First-principles data

Q: What does r²SCAN+rVV10 with HSE06 band edges give for arsenic substituting for tellurium in 2H-MoTe2 (P63/mmc, #194) (remark: may be too deep; only probably shallow; this method missed its lab check)?
A: The acceptor ionization energy (0/-) is 0.13 eV and the E_c − ε(0/-) is 1.06 eV.

Q: What does r²SCAN with HSE06 band edges give for Si on O's site in HfO2 (Pca21) (on the 4a site with 3 Hf + 1 O neighbours at a mean 2.21 Å) (remark: the host's gap may be too narrow)?
A: The ε(0/2-) − E_v is 4.59 eV and the E_c − ε(0/2-) is 1.49 eV.